Simulation summary

compound  system  functional  remark  result
amorphous In-Ga-Zn-O (In:Ga:Zn = 1:4:1)  Ga atom (with a share of the trapped electrons; neighbours O at 1.85, 1.87 and 1.92 Å; nearest metal In at 2.67 Å; 1.46 Å from the defect) at an O vacancy holding one H (charge -1; as H on metal; the missing O was bonded to 1 In, 1 Ga and 1 Zn; nearest metals Ga at 1.5 Å, In at 1.8 Å, Zn at 2.3 Å, In at 3.4 Å and Ga at 3.6 Å)  r2SCAN  not checked against measurements; a learned potential made the glass; metals trap two of the electrons, and in HSE06 such forms are almost never as stable as charge +1; without the cell's charged background, about 0.2 eV higher per unit of positive charge; with the core hole its sign may differ  initial-state ΔBE(Ga 1s) vs. the Ga mean in the defect-free film -0.30 eV; defect-induced initial-state shift in the Ga 1s binding energy of the same atom 0.23 eV
amorphous In-Ga-Zn-O (In:Ga:Zn = 3:2:1)  Ga atom (bonded to 5 O; to 4 O without the defect; 2.67 Å from the defect) at an O vacancy (charge +2; the missing O was bonded to 1 In, 2 Ga and 1 Zn; nearest metals In at 2.3 Å, Zn at 2.4 Å, Ga at 2.6 Å, Ga at 2.7 Å and Ga at 3.1 Å)  r2SCAN  not checked against measurements; a learned potential made the glass; without the cell's charged background, about 0.2 eV higher per unit of positive charge; with the core hole its sign may differ  initial-state ΔBE(Ga 1s) vs. the Ga mean in the defect-free film 0.41 eV; defect-induced initial-state shift in the Ga 1s binding energy of the same atom -0.10 eV
amorphous In-Ga mixed oxide with a molar In-to-Ga ratio of 2:1  Ga atom (neighbours O at 1.90, 1.91, 1.97 and 2.02 Å; H at 1.72 Å; nearest metal Ga at 3.11 Å; 1.72 Å from the defect) at an O vacancy with one H 4.4 Å away (charge +1; as H on metal; the missing O was bonded to 1 In and 2 Ga; the metals nearest to the vacant site are Ga at 2.1 Å, Ga at 2.5 Å, In at 2.7 Å, In at 3.1 Å and Ga at 3.2 Å)  r2SCAN  not checked against measurements; a learned potential made the glass; without the cell's charged background, about 0.2 eV higher per unit of positive charge; with the core hole its sign may differ  initial-state ΔBE(Ga 1s) vs. the Ga mean in the defect-free film 0.22 eV; defect-induced initial-state shift in the Ga 1s binding energy of the same atom 0.56 eV
amorphous Ga-Zn oxide (Ga:Zn = 1:2)  Ga atom (bonded to 4 O; 2.52 Å from the defect) at interstitial H (charge -1; as a hydroxyl; nearest metals Zn at 2.4 Å, Zn at 2.4 Å, Ga at 2.5 Å, Zn at 2.9 Å and Zn at 3.1 Å)  r2SCAN  not checked against measurements; a learned potential made the glass; metals trap two of the electrons, and in HSE06 such forms are almost never as stable as charge +1; includes a lasting rearrangement of the glass; without the cell's charged background, about 0.2 eV higher per unit of positive charge; with the core hole its sign may differ  initial-state ΔBE(Ga 1s) vs. the Ga mean in the defect-free film -0.33 eV; defect-induced initial-state shift in the Ga 1s binding energy of the same atom 0.22 eV
amorphous In-Ga-Zn-O (In:Ga:Zn = 10:1:1)  Ga atom (neighbours O at 1.84, 1.85, 1.90 and 1.91 Å; nearest metal In at 2.96 Å), defect-free, melt-quenched sample 7  r2SCAN  not checked against measurements; a learned potential made the glass  initial-state ΔBE(Ga 1s) vs. the Ga mean in the defect-free film 0.14 eV
amorphous Ga-Zn mixed oxide with a molar Ga-to-Zn ratio of 2:1  Ga atom (neighbours O at 1.87, 1.88, 1.99 and 2.00 Å; H at 1.63 Å; nearest metal Ga at 2.89 Å; 1.63 Å from the defect) at an O vacancy holding one H (charge -1; as H on metal; the missing O was bonded to 2 Ga and 1 Zn; nearest metals Zn at 1.8 Å, Ga at 1.8 Å, Ga at 2.4 Å, Ga at 3.0 Å and Ga at 3.2 Å)  r2SCAN  not checked against measurements; a learned potential made the glass; it may ionize in a larger cell; metals trap two of the electrons; without the cell's charged background, about 0.2 eV higher per unit of positive charge; with the core hole its sign may differ  initial-state ΔBE(Ga 1s) vs. the Ga mean in the defect-free film 0.02 eV; defect-induced initial-state shift in the Ga 1s binding energy of the same atom 0.17 eV
amorphous In-Ga oxide (In:Ga = 1:2)  Ga atom (neighbours O at 1.92, 1.94, 2.00 and 2.01 Å; H at 1.56 Å; nearest metal Ga at 2.89 Å; 1.56 Å from the defect) at interstitial H (charge -1; as H on metal; nearest metals Ga at 1.6 Å, In at 2.5 Å, Ga at 2.7 Å, Ga at 2.8 Å and In at 3.5 Å)  r2SCAN  not checked against measurements; a learned potential made the glass; usually not the lowest form at this charge; includes a lasting rearrangement of the glass; without the cell's charged background, about 0.2 eV higher per unit of positive charge; with the core hole its sign may differ  initial-state ΔBE(Ga 1s) vs. the Ga mean in the defect-free film -0.37 eV; defect-induced initial-state shift in the Ga 1s binding energy of the same atom -0.45 eV
amorphous In-Ga-Zn-O (In:Ga:Zn = 5:1:6)  Ga atom (with a share of the trapped electrons; neighbours O at 1.84, 1.86 and 1.94 Å; nearest metal Zn at 2.65 Å; 1.41 Å from the defect) at an O vacancy (charge 0; the missing O was bonded to 1 In, 1 Ga and 2 Zn; nearest metals Ga at 1.4 Å, Zn at 1.6 Å, Zn at 1.7 Å, In at 2.7 Å and Zn at 3.3 Å)  r2SCAN  not checked against measurements; a learned potential made the glass; with the core hole its sign may differ  initial-state ΔBE(Ga 1s) vs. the Ga mean in the defect-free film 0.52 eV; defect-induced initial-state shift in the Ga 1s binding energy of the same atom 0.38 eV
amorphous Ga₂O₃ (a-Ga₂O₃)  Ga atom (bonded to 5 O; 3.59 Å from the defect) at an O vacancy (charge 0; the missing O was bonded to 2 Ga; nearest metals Ga at 1.4 Å, Ga at 1.6 Å, Ga at 2.7 Å, Ga at 3.6 Å and Ga at 3.6 Å)  r2SCAN  not checked against measurements; a learned potential made the glass; with the core hole its sign may differ  initial-state ΔBE(Ga 1s) vs. the Ga mean in the defect-free film -0.55 eV; defect-induced initial-state shift in the Ga 1s binding energy of the same atom -0.07 eV
amorphous In-Ga mixed oxide with a molar In-to-Ga ratio of 1:5  Ga atom (with a share of the trapped electrons; neighbours O at 1.86, 1.89 and 1.90 Å; nearest metal In at 2.62 Å; 4.11 Å from the defect) at interstitial H (charge -1; as a hydroxyl; nearest metals Ga at 2.3 Å, Ga at 2.7 Å, Ga at 2.7 Å, Ga at 2.7 Å and In at 2.8 Å)  r2SCAN  not checked against measurements; a learned potential made the glass; metals trap two of the electrons, and in HSE06 such forms are almost never as stable as charge +1; includes a lasting rearrangement of the glass; without the cell's charged background, about 0.2 eV higher per unit of positive charge; with the core hole its sign may differ  initial-state ΔBE(Ga 1s) vs. the Ga mean in the defect-free film 0.02 eV; defect-induced initial-state shift in the Ga 1s binding energy of the same atom -0.06 eV